Computed values

compound & symmetry & case & functional & remark & work function Φ [eV] \\
\hline
Au4Ca5Ge(110) surface & P4/mmm, tetragonal & 5.0 Å thin film & HSE06 hybrid DFT & doubtful & 2.61 \\
HfMo8Nb2(100) surface & C2/m, monoclinic & 7.8 Å thin film & r2SCAN+rVV10+SOC & - & 4.01 \\
CaLaZn(110) surface & I4mm, tetragonal & 5.1 Å thin film & r2SCAN meta-GGA & - & 2.98 \\
Al3IrMg2(10-10) surface & P63/mmc, hexagonal & 9.1 Å thin film & MS-PBEl & - & 3.79 \\
Zr3W3N4 & C2 & (100) surface, 15.7 Å film & HSE06 hybrid DFT & - & 3.19 \\
Co3Mn2Si(010) surface & Cmmm, orthorhombic & 6.0 Å thin film & r2SCAN meta-GGA & doubtful & 4.71 \\
MgRh2Si(110) surface & Fm-3m, cubic & 10.5 Å thin film & HSE06 hybrid DFT & doubtful & 4.24 \\
AsB3N2(100) surface & I-4m2, tetragonal & 8.5 Å thin film & r2SCAN meta-GGA & doubtful & 3.90 \\